At the B2GP-PLYP-D3(BJ)//ωB97X-D3(BJ) level, the gas-phase dissociative ionization e⁻ + HfCp2Br2 → HfCp2Br + Br⁺ + 2 e⁻ (remark: not checked against measurements) shows a reaction threshold energy from thermochemistry at 0 K of 15.77 eV. According to PBE0-D3(BJ)//ωB97X-D3(BJ), dissociative electron ionization of gaseous (MgBr₂)2 to MgBr₂⁺, neutral MgBr₂ and 2 electrons (remark: not checked against measurements) has a reaction threshold energy from thermochemistry at 0 K of 11.90 eV. At the CCSD(T)//ωB97X-D3(BJ) level, the gas-phase ion-pair dissociation e⁻ + SiH₂(NH₂) → SiH(NH₂)⁺ + H⁻ + e⁻ (remark: not checked against measurements) shows a reaction threshold energy from thermochemistry at 0 K of 9.92 eV. According to ωB97M-V//ωB97X-D3(BJ), the gas-phase ion-pair formation e⁻ + OsMe4 → OsMe3⁺ + CH3⁻ + e⁻ (remark: not checked against measurements) has a reaction threshold energy from thermochemistry at 0 K of 10.01 eV. At the PBE0-D3(BJ)//ωB97X-D3(BJ) level, the gas-phase dissociative ionization e⁻ + CuCp(OH) → Cu(OH)⁺ + Cp + 2 e⁻ (remark: not checked against measurements) shows a reaction threshold energy from thermochemistry at 0 K of 11.33 eV. At the B2GP-PLYP-D3(BJ)//ωB97X-D3(BJ) level, the gas-phase dissociative ionization e⁻ + YMeCl2 → YCl2⁺ + CH3 + 2 e⁻ (remark: not checked against measurements) shows a reaction threshold energy from thermochemistry at 0 K of 9.41 eV. At the r2SCAN-D4//ωB97X-D3(BJ) level, the reaction GaCl(NH₂)(g) + e⁻ → GaCl⁺(g) + NH₂⁻(g) + e⁻ (remark: not checked against measurements) shows a reaction threshold energy from thermochemistry at 0 K of 10.71 eV. At the PBE0-D3(BJ)//ωB97X-D3(BJ) level, the gas-phase dissociative ionization e⁻ + SnF(dmamp) → SnF⁺ + dmamp + 2 e⁻ (dmamp: 1-dimethylamino-2-methyl-2-propoxo) (remark: not checked against measurements) shows a reaction threshold energy from thermochemistry at 0 K of 11.37 eV. According to B2GP-PLYP-D3(BJ)//ωB97X-D3(BJ), the gas-phase dissociative ionization e⁻ + AlMe3(C2H4) → AlMe2(C2H4)⁺ + CH3 + 2 e⁻ (remark: not checked against measurements) has a reaction threshold energy from thermochemistry at 0 K of 8.84 eV. At the r2SCAN-D4//ωB97X-D3(BJ) level, the gas-phase dissociative electron attachment e⁻ + NiCl2 → NiCl + Cl⁻ (remark: not checked against measurements) shows a reaction threshold energy from thermochemistry at 0 K of 0.71 eV. According to PBE0-D3(BJ)//ωB97X-D3(BJ), the gas-phase ion-pair formation e⁻ + SiH2Cl2 → SiHCl2⁺ + H⁻ + e⁻ (remark: not checked against measurements) has a reaction threshold energy from thermochemistry at 0 K of 10.98 eV. According to B2GP-PLYP-D3(BJ)//ωB97X-D3(BJ), dissociative electron attachment to gas-phase GaHI₂ yielding GaHI⁻ + I (remark: not checked against measurements) has a reaction threshold energy from thermochemistry at 0 K of 0.96 eV. According to r2SCAN-D4//ωB97X-D3(BJ), the gas-phase DEA reaction SiCl₃(O₂CH) + e⁻ → SiCl₂(O₂CH) + Cl⁻ (remark: not checked against measurements) has a reaction threshold energy from thermochemistry at 0 K of 1.05 eV. At the CCSD(T)//ωB97X-D3(BJ) level, the gas-phase dissociative ionization e⁻ + SnH2(PMe3) → SnH2 + PMe3⁺ + 2 e⁻ (remark: not checked against measurements) shows a reaction threshold energy from thermochemistry at 0 K of 9.00 eV. According to r2SCAN-D4//ωB97X-D3(BJ), the gas-phase dissociative ionization e⁻ + SiF3(dmae) → SiF2(dmae) + F⁺ + 2 e⁻ (dmae: 2-dimethylaminoethoxo) (remark: not checked against measurements) has a reaction threshold energy from thermochemistry at 0 K of 24.19 eV. At the CCSD(T)//ωB97X-D3(BJ) level, the gas-phase dissociative ionization e⁻ + Et2O → CH3CHOCH2CH3 + H⁺ + 2 e⁻ (parent molecule: diethyl ether) shows a reaction threshold energy from thermochemistry at 0 K of 17.63 eV. According to r2SCAN-D4//ωB97X-D3(BJ), the electron-induced ion-pair dissociation of gaseous Co(CO)₂(NO)(OH₂) into H₂O⁺ and Co(CO)₂(NO)⁻ (remark: not checked against measurements) has a reaction threshold energy from thermochemistry at 0 K of 10.92 eV. At the ωB97M-V//ωB97X-D3(BJ) level, the reaction SiOF(OH)(g) + e⁻ → SiOF(g) + OH⁻(g) (remark: not checked against measurements) shows a reaction threshold energy from thermochemistry at 0 K of 3.61 eV. At the ωB97M-V//ωB97X-D3(BJ) level, the gas-phase dissociative ionization e⁻ + nBuSH → CH3CH2CH2CHSH + H⁺ + 2 e⁻ (parent molecule: 1-butanethiol) (remark: not checked against measurements) shows a reaction threshold energy from thermochemistry at 0 K of 17.41 eV. According to PBE0-D3(BJ)//ωB97X-D3(BJ), the gas-phase dissociative ionization e⁻ + Zr(OMe)2 → Zr(OMe)⁺ + OCH3 + 2 e⁻ (remark: not checked against measurements; a ground state's spin is unsure) has a reaction threshold energy from thermochemistry at 0 K of 10.65 eV. According to B2GP-PLYP-D3(BJ)//ωB97X-D3(BJ), the gas-phase dissociative ionization e⁻ + PdCl → Pd⁺ + Cl + 2 e⁻ (remark: not checked against measurements; includes a large, rough spin-orbit shift) has a reaction threshold energy from thermochemistry at 0 K of 11.08 eV. At the B2GP-PLYP-D3(BJ)//ωB97X-D3(BJ) level, gas-phase AlCl(NH₂)⁺ production via e⁻ + AlCl(NH₂)₂ → AlCl(NH₂)⁺ + NH₂ + 2e⁻ (remark: not checked against measurements) shows a reaction threshold energy from thermochemistry at 0 K of 11.81 eV. According to ωB97M-V//ωB97X-D3(BJ), the gas-phase ion-pair formation e⁻ + SnMe2I2 → SnMe2I⁺ + I⁻ + e⁻ (remark: not checked against measurements) has a reaction threshold energy from thermochemistry at 0 K of 6.63 eV. According to ωB97M-V//ωB97X-D3(BJ), dissociative electron attachment to gas-phase TiClBr₃ yielding TiClBr₂⁻ + Br (remark: not checked against measurements; unsure, as CCSD(T) disagrees) has a reaction threshold energy from thermochemistry at 0 K of 0.47 eV.